First-principles data

a Si vacancy near the interface of SiO2 on Si0.75Ge0.25(001) strained to Si, 2.0 Å into the Si0.75Ge0.25 from interface 2, at a site bonded to 4 Si | TASK (remark: one site in one model; a nearby site is lower; a lower state of another sort isn't counted; the defect moves or rebonds away from this site; includes a wider rearrangement of the stack; the carrier is trapped on other atoms nearby; not converged with the cell's size; the same calculation in HSE06 missed its lab check) | effective correlation energy U (charge 0) 2.54 eV
O adatom on a bare GaSb(110) slab, coverage of 0.63 × 10¹⁴ cm⁻² | r²SCAN+rVV10 | deformation energy of the surface 0.84 eV | interaction energy of the deformed adsorbate and surface -5.54 eV | nonlocal dispersion term of the adsorption energy -0.06 eV | zero-point energy change on adsorption 0.07 eV | highest harmonic wavenumber of the adsorbate 717 cm-1
La_Hf–V_O complex at the 180° (110) domain wall in orthorhombic Pca2_1 HfO2, with the tetragonal pattern reversed and the polar layers in register, charge +1, defect at (0, 0, 0) and (0.25, -0.25, 0.25) of the non-polar parent's cell, 3-fold O site, one defect per 73 Å² of wall, wall moving with oxygen crossing the cation plane | r²SCAN+rVV10 (remark: not checked against measurements; depends on the cell's width) | barrier for the same area of wall without the defect 0.264 eV
reaction AlH(OH)2(g) + e⁻ → AlH(OH)(g) + OH⁺(g) + 2e⁻ | r²SCAN-D4//ωB97X-D3(BJ) (remark: not checked against measurements) | thermochemical threshold energy at 0 K 18.32 eV
cubic AlIr (space group Pm-3m), N_i diffusion | r²SCAN+rVV10 on rescaled r²SCAN geometries (remark: not checked against measurements; the real crystal is probably full of vacancies, unlike this ideal one) | migration barrier for diffusion in three dimensions (without zero-point energy) 0.56 eV | migration barrier for diffusion in three dimensions (with zero-point energy from r2SCAN) 0.55 eV
single Ga interstitial in bond-switching amorphous SiO2 of ordinary density, charge state +1, averaged over the lowest-energy site in each cell | r2SCAN (remark: this method missed its lab check; the glass is a bond-switching model) | distance from Ga to its nearest atom 2.51 Å
Si-F cleavage reaction between the OH⁻ anion and halogen-etched silicon in aqueous media (cluster model: Si(SiH3)3-F), 3 additional explicit water molecules, 1 M etchant, associative mechanism | r²SCAN-D4/SMD//B3LYP-D4 (remark: this method missed its lab check; rough, as its top isn't a saddle) | Gibbs energy barrier at 25 °C (largest rise from the reactants or any minimum reached first) 21.9 kJ/mol | log10 of the Eyring rate per bond in s⁻¹ (25 °C, 1 mol/L of etchant) 8.9
single Ru adatom at a square-microfaceted A step of Ru(0001) whose edge has Ti in every third site | transition-state theory on RPBE with PBEsol's prefactor (remark: the same calculation in r2SCAN+rVV10 missed its lab check on barriers; the adatom is metastable, as it's lower once it enters or rearranges the surface; the added element's arrangement is assumed) | rate per path of hopping along the step's foot (25 °C) 1.6e-06 s⁻¹ | rate per path of hopping along the step's foot (100 °C) 0.0080 s⁻¹ | rate per path of hopping along the step's foot (250 °C) 130 s⁻¹ | rate per path of hopping along the step's foot (400 °C) 30000 s⁻¹
oxygen in-diffusion at the stepped Ir(211) surface, 9.6 oxygen adatoms per square nanometer (7 per cell), all left on the surface but the most weakly bound, which moves from its best surface site to its best buried site no deeper than 2.15 Å | r²SCAN+rVV10 on rescaled rev-vdW-DF2 geometries (remark: not checked against measurements; the saddle leads to a state with another adatom moved) | overall barrier (without zero-point energy) 1.85 eV
gaseous ZrBr2 | ωB97M-V//PBE0-D3(BJ) (remark: a ground state's spin is unsure) | energy of the broken-symmetry singlet relative to the triplet 8.6 kJ/mol
gaseous SnOI, name: iodooxotin | ωB97X-D3(BJ) | Hirshfeld charge on the Sn atom 0.43 e | Hirshfeld charge on the O atom -0.28 e | Hirshfeld charge on the I atom -0.15 e | Hirshfeld spin population on the Sn atom 0.01 | Hirshfeld spin population on the O atom 0.91 | Hirshfeld spin population on the I atom 0.09
tetragonal P42/nmc Hf0.5Zr0.5O2 with Bi substituting 18.8% of the cation sites and charge-compensating vacancies on 4.69% of the O sites, stress-free, Hf13Zr13Bi6O61 SQS supercell, one configuration | PBEsol (remark: the same calculation in r2SCAN+rVV10 missed its lab check; the tetragonal cell is distorted, and is tetragonal only on average) | mean static permittivity (at fixed strain) 38.3 | lowest principal static permittivity (at fixed strain) 34.4 | middle principal static permittivity (at fixed strain) 37.5 | highest principal static permittivity (at fixed strain) 43.1
tetragonal Ir2LaSi2 (space group P4/nmm), at the r2SCAN equilibrium geometry | PBEsol | mean Fermi velocity 4.45 ×10⁵ m/s
intermediate in the aqueous cleavage of the Si-Si bond of SiH(SiH3)F-SiH3 (a cluster model of silicon) by water, 3 further explicit waters, in pure water, associative path; at this point: adduct | B3LYP-D4/C-PCM | Si-Si distance (bond to the leaving group) 2.356 Å | Si-O distance (new bond) 1.890 Å | angle between the new bond and the bond to the leaving group 91 degrees
gas-phase reaction Si(NCO)(OMe)3 → Si(OMe)3 + NCO | a collision-limit estimate on ωB97M(2)//PBE0-D3(BJ) (remark: not checked against measurements) | log10 of an upper bound on the high-pressure rate constant in s⁻¹ (200 °C) -41.3 | log10 of an upper bound on the high-pressure rate constant in s⁻¹ (300 °C) -30.8 | log10 of an upper bound on the high-pressure rate constant in s⁻¹ (400 °C) -23.5
HfSiO4 (space group I41/amd), Ge on Hf's site | r²SCAN with HSE06 band edges + a polaron self-interaction correction (remark: the host's gap may be too narrow) | transition level above valence band (+1/0) 1.00 eV | transition level below conduction band (+1/0) 6.24 eV
reaction Al(CH3CH(CH2)CH3)(acac)* → Al(CH3CH(CH2)CH3)* + acac* on Al-terminated θ-CuAl2(001), acac: acetylacetonate | harmonic transition-state theory on optB88-vdW//rev-vdW-DF2 (remark: the same calculation in rev-vdW-DF2 missed its lab check on barriers; the surface itself rearranges; DFT didn't follow the whole path) | log10 of the backward rate constant in s⁻¹ (300 °C, per site at unit coverages) 9.5
bare (111)-oriented gold surface, ordered monolayer of the carboxylic acid C9H18O2 (R-COOH → RCOO* + ½ H2, R = octyl), coverage 5.49 molecules nm⁻², 2 per surface cell | r²SCAN+rVV10 on rev-vdW-DF2 geometries (remark: not checked against measurements; without the herringbone reconstruction) | reaction energy per molecule (from the uncoated surface and the gas, negative if favourable) -0.51 eV | work function of the uncoated surface 5.28 eV
cubic BN, native B interstitial, charge 0, spin 1/2, about C2v symmetry, nucleus: N with 3 B at 1.28 to 1.43 Å, with the most spin | HSE06 | principal ¹⁴N hyperfine value (smallest in size) -8.40 MHz | principal ¹⁴N hyperfine value (middle in size) -9.03 MHz | principal ¹⁴N hyperfine value (largest in size) 77.3 MHz | core-polarization part of the isotropic ¹⁴N hyperfine coupling -28.9 MHz
interstitial H at the coherent interface of C54 TiSi2(001) with O-terminated α-quartz SiO2(0001), solute coverage of one atom per 0.59 nm², surface unit cells matched 1:1, relative rotation 0.1°, -2.9% and -3.4% strain on SiO2, a < b < c setting | PBEsol (remark: not checked against measurements; an idealized interface, with no sites tried inside the SiO2) | segregation energy from an interstitial site in bulk TiSi2 (negative if bound) (most stable site) -0.37 eV
Co(H2O)6³⁺ (aq), singlet octahedral complex | B3LYP-D4/C-PCM with 12 explicit outer waters | mean bond length from Co to water 1.920 Å | mean number of hydrogen bonds donated to the outer waters 12 | mean number of hydrogen bonds accepted from the outer waters 1
FeSi-type RuSi, Ge-on-Si substitution | r²SCAN with HSE06 band edges (remark: this method missed its lab check) | only stable charge 0.00 e
the reaction SiF* + H* → HF* + Si* on Si-terminated Mo3Si(110) | optB88-vdW//rev-vdW-DF2 (remark: not checked against measurements) | reaction energy (each species adsorbed separately) 1.01 eV
TiN(111) terminated by a full O overlayer where the next N plane would sit, with one H per three O, reaction OH* + H2 → H* + H2O, 0.93 nm² supercell | RPBE//r²SCAN+rVV10 (remark: not checked against measurements) | reaction energy (from the separated reactants to the adsorbed products) 0.83 eV | reaction energy (from the separated reactants to the separated products) 1.09 eV | desorption energy of the gaseous product 0.25 eV
cubic Ta (space group Im-3m), diffusion of Ta-site Sn via Ta vacancies, path: the lowest for long-range travel | r2SCAN (remark: a rival form or path lies close; the same calculation in PBEsol missed its lab check) | migration volume (positive if pressure raises the barrier) 0.3 Å³ | slope of the migration barrier with tensile biaxial strain in the (110) plane (minimum over orientations) -59 meV/% | slope of the migration barrier with tensile biaxial strain in the (110) plane (maximum over orientations) 39 meV/% | slope of the migration barrier with tensile strain under uniaxial stress along [100] (minimum over orientations) -9 meV/% | slope of the migration barrier with tensile strain under uniaxial stress along [100] (maximum over orientations) 3 meV/%
monoclinic HfO2 (space group P2_1/c), native O interstitial, charge -2, atom: O with 3 Hf at 2.07 to 2.17 Å and 5 O at 2.34 to 2.60 Å, part of the defect | HSE06 ΔSCF on r²SCAN geometries (remark: such values missed their lab check) | core-level O 1s binding-energy shift (relative to the mean over O's sites in the perfect crystal) -1.56 eV
the gas-phase dissociative ionization e⁻ + HfCpCl2 → HfCl2 + Cp⁺ + 2 e⁻ | B2GP-PLYP-D3(BJ)//ωB97X-D3(BJ) (remark: not checked against measurements; spin-contaminated) | thermochemical threshold energy at 0 K 12.99 eV
tetragonal (P42/nmc) HfO2 with La on 3.12% of the cation sites and Ta on 3.12% of the cation sites, stress-free, one quasi-random Hf30LaTaO64 cell | r²SCAN+rVV10 (remark: the tetragonal cell is distorted, and is tetragonal only on average) | volume per cation site 33.47 Å³
Nb, substitutional Cu dopant | PBEsol (remark: this method missed its lab check) | isotropic principal value of the elastic dipole (positive if it expands the crystal) -6.4 eV
gaseous WF4(OH), name: tetrafluoro(hydroxo)tungsten | ωB97M-V//ωB97X-D3(BJ) | change in the cation's energy on relaxing from the neutral's geometry -0.71 eV
amorphous-phase Ga2O3, O atom (bonded to 3 Ga; 2.78 Å from the defect) at an O vacancy holding one H (charge +1; as H on metal; the missing O was bonded to 3 Ga; nearest metals Ga at 1.7 Å, Ga at 2.5 Å, Ga at 2.6 Å, Ga at 3.6 Å and Ga at 3.6 Å) | HSE06 on r²SCAN geometries (remark: such values missed their lab check; a learned potential made the glass; includes a lasting rearrangement of the glass; the sign means little, as η is near 1) | quadrupole coupling C_Q of ¹⁷O 5.77 MHz
amorphous-phase In2O3, O atom (bonded to 4 In at 2.15 to 2.24 Å) (the lower in coupling of 2 such), non-defective cell, melt-quench realization 3 | r2SCAN (remark: such values missed their lab check; a learned potential made the glass) | quadrupole coupling C_Q of ¹⁷O -3.02 MHz | field-gradient asymmetry η 0.32